First-principles data

In8Cu2Li2As3PS8 (space group Pm, No. 6) by DFT (r2SCAN) -> mixing energy relative to LiCuIn4As2S4 and LiCuIn4P2S4 in the Pmn21 structure 0.043 meV atom⁻¹